{"compound": "Zn2InSbO6", "space_group": "R3", "method": "r²SCAN", "highest polar LO phonon frequency [cm^-1]": 706}
{"compound": "Mg₂ZnTe₃", "space_group": "Cc", "method": "r2SCAN and r2SCAN+rVV10", "highest polar LO phonon frequency [cm^-1]": 286}
{"compound": "Sr2MnSbO6", "space_group": "I4/m", "method": "r2SCAN+U and HSE06", "highest polar LO phonon frequency [cm^-1]": 778}
{"compound": "ordered PbZr₀.₂Ti₀.₈O₃", "space_group": "Cmm2", "method": "r²SCAN", "highest polar LO phonon frequency [cm^-1]": 835}
{"compound": "SnS2", "space_group": "R-3m", "method": "r2SCAN and r2SCAN+rVV10", "highest polar LO phonon frequency [cm^-1]": 360}
{"compound": "SrTcO₃", "space_group": "Pnma", "method": "r2SCAN and HSE06", "highest polar LO phonon frequency [cm^-1]": 779}
{"compound": "YZn₃N₃", "space_group": "P6₃/mmc", "method": "r²SCAN", "highest polar LO phonon frequency [cm^-1]": 626}
{"compound": "CaNiGe₂O₆", "space_group": "C2/c", "method": "r2SCAN+U and HSE06", "highest polar LO phonon frequency [cm^-1]": 877}
{"compound": "SrCaSn2O6", "space_group": "Pmn21", "method": "r²SCAN", "highest polar LO phonon frequency [cm^-1]": 741}
{"compound": "ZnBeTe2", "space_group": "R3m", "method": "r2SCAN and r2SCAN+rVV10", "highest polar LO phonon frequency [cm^-1]": 483}
{"compound": "wurtzite-derived Zn₃MoN₄", "method": "r²SCAN", "highest polar LO phonon frequency [cm^-1]": 849}
{"compound": "La3AlCrS7", "space_group": "P21", "method": "r2SCAN and PBEsol+U", "highest polar LO phonon frequency [cm^-1]": 490}
{"compound": "Co₂V₂O₇", "space_group": "P2₁/c", "method": "r2SCAN+U and HSE06", "highest polar LO phonon frequency [cm^-1]": 986}
{"compound": "BaMo2(P2O7)2", "space_group": "C2/c", "method": "r2SCAN+U and HSE06", "highest polar LO phonon frequency [cm^-1]": 1244}
{"compound": "Ga₂TeSe₄", "space_group": "I4/m", "method": "r2SCAN and r2SCAN+rVV10", "highest polar LO phonon frequency [cm^-1]": 269}
{"compound": "Pr₄NS₃Cl₃", "space_group": "P6₃mc", "method": "r²SCAN", "highest polar LO phonon frequency [cm^-1]": 541}